Calculated properties

Ag₂InGaO₄ [Pnnm] was studied in r²SCAN, where its conduction-band effective mass equals 0.32 mₑ.
CdSb₂S₄ [C2/m] was studied in HSE06+D3(BJ), where its conduction-band effective mass equals 0.31 mₑ.
La₃NOSe₂ [C2/m] was studied in PBEsol, where its conduction-band effective mass equals 0.70 mₑ.
Within r2SCAN+D3(BJ)-ATM, AlGaP₂Te₆Se₂ [P1] is found to have a conduction-band effective mass of 0.47 mₑ.
Within r²SCAN, SrCuInS₃ [Cmcm] is found to have a conduction-band effective mass of 0.25 mₑ.
InGa₃Se₄Te₂ [Cm] was studied in r²SCAN, where its conduction-band effective mass equals 0.16 mₑ.
Cs₂Ca₂SbBi [P4mm] was studied in HISS+SOC, where its conduction-band effective mass equals 0.20 mₑ.
Mg2PbSe4 [I-42m] was studied in r²SCAN, where its conduction-band effective mass equals 0.63 mₑ.
Within PBEsol, NaCdP [P6₃/mmc] is found to have a conduction-band effective mass of 0.04 mₑ.
Na2AuBr [Fm-3m] was studied in r²SCAN, where its conduction-band effective mass equals 0.28 mₑ.
Within LDA, CaAsS₃ [R3̄] is found to have a conduction-band effective mass of 0.82 mₑ.
FrTlIBr [P2/m] was studied in PBEsol, where its conduction-band effective mass equals 0.41 mₑ.